hexafluorobutadiene adsorbed on amorphous SiO2 with 4.1 OH per nm², 0.69 intact molecules per nm² by r²SCAN+rVV10 (remark: one small patch, and a learned potential made the glass; the surface is metastable, as it has a lower form) → shortest donor-H-to-acceptor distance in O-H···F hydrogen bonds from the surface 1.93 Å, largest Δr(C–F) upon adsorption 0.021 Å